Q: What does r2SCAN give for Mg2ScO2(BO3) (Cm)?
A: The formation energy is -3.14 eV/atom.

Q: What does r²SCAN+D3 give for Zr₂SBr₂ (R3̄m)?
A: The formation energy is -1.58 eV/atom.

Task: estimate the r2SCAN result for CuBaO₂ (I4/mmm).
Answer: formation energy -1.79 eV/atom

Q: What does r2SCAN give for ordered U₂Se₀.₅S₀.₅ (P6̄m2)?
A: The formation energy is -1.04 eV/atom.

Task: estimate the r²SCAN+rVV10 result for CrFeF₆ (R3̄).
Answer: formation energy -2.89 eV/atom

Q: What does r2SCAN give for CaCdZn (Imm2)?
A: The formation energy is -0.33 eV/atom.

Q: What does r²SCAN+rVV10 give for IrSCl (P21/m)?
A: The formation energy is -0.57 eV/atom.

Q: What does r²SCAN+U give for Co₂Ba₅O₁₀ (I422)?
A: The formation energy is -2.07 eV/atom.

Q: What does r²SCAN+rVV10 give for Rb2HgNiCl6 (Fm-3m)?
A: The formation energy is -1.52 eV/atom.

Q: What does r²SCAN+rVV10 give for VFeF₆ (P2/c)?
A: The formation energy is -2.98 eV/atom.

Q: What does r²SCAN+U give for Mn₄SrO₈ (I4/m)?
A: The formation energy is -2.13 eV/atom.

Task: estimate the r2SCAN result for BeTe (P4₂/mnm).
Answer: formation energy -0.40 eV/atom

Q: What does r²SCAN+rVV10 give for PbBaP₂Se₆ (P1̄)?
A: The formation energy is -0.80 eV/atom.

Q: What does r2SCAN give for CuNiGa4S8 (P1)?
A: The formation energy is -0.66 eV/atom.

Q: What does PBE give for Cr₂BaF₇ (Imma)?
A: The formation energy is -2.90 eV/atom.

Q: What does r2SCAN give for Fe₃MoV₃Nb₂ (Imma)?
A: The formation energy is -0.02 eV/atom.

Q: What does r2SCAN give for Re₃GdB₂ (P6/mmm)?
A: The formation energy is -0.18 eV/atom.

Q: What does r²SCANh give for NbBaLiSe₄ (I222)?
A: The formation energy is -1.48 eV/atom.

Q: What does r2SCAN give for AmCmO3 (P3m1)?
A: The formation energy is -3.34 eV/atom.

Q: What does r2SCAN give for CrPdO₄ (Pmn2₁)?
A: The formation energy is -1.25 eV/atom.

Task: estimate the PBE result for Mn₂PrSi₂ (I4/mmm).
Answer: formation energy -0.54 eV/atom

Q: What does r²SCAN+rVV10 give for PbAsF₈ (C2/m)?
A: The formation energy is -2.29 eV/atom.

Task: estimate the r²SCAN+rVV10 result for SiClF₃ (R3m).
Answer: formation energy -2.90 eV/atom

Q: What does r2SCAN give for TiMnK₂Se₄ (I4̄)?
A: The formation energy is -1.28 eV/atom.

Task: estimate the PBE result for PdRhSc₂ (Fm3̄m).
Answer: formation energy -0.94 eV/atom

Q: What does r2SCAN give for AuLiS₂ (P1̄)?
A: The formation energy is -0.54 eV/atom.

Q: What does r2SCAN give for LaRuB4 (Cmmm)?
A: The formation energy is -0.52 eV/atom.

Task: estimate the HSEsol result for LuCsGeO₄ (Pnma).
Answer: formation energy -2.48 eV/atom

Task: estimate the r2SCAN result for YCuW2O8 (P-1).
Answer: formation energy -2.46 eV/atom

Q: What does r2SCAN give for TlIn2AlF6 (I4/mmm)?
A: The formation energy is -2.59 eV/atom.

Q: What does PBE give for BaSO4 (Cmcm)?
A: The formation energy is -2.22 eV/atom.
Measurements on BaSO4 (baryte, Pnma) find a formation enthalpy of -2.5448 eV/atom.

Q: What does r2SCAN give for half-Heusler BiMgLi?
A: The formation energy is -0.54 eV/atom.